Hf as a dilute alloying solute in epsilon-Co in P4₁32, no. 213 was studied in r²SCAN, where its enthalpy of solution of Hf substituting for Co equals -0.46 eV, its E_sol(Hf_Co) at the solubility limit equals 0.56 eV and its volume change per Hf atom substituting for Co equals 10.5 Å³.